At the r2SCAN+rVV10 level, TlBeGaBr4 in P2_1/m, #11 shows an average volume of thallium atoms by Bader partitioning of 31.7 Å3, an average volume of beryllium atoms by Bader partitioning of 2.1 Å3, an average volume of gallium atoms by Bader partitioning of 23.8 Å3 and an average volume of bromine atoms by Bader partitioning of 35.3 Å3.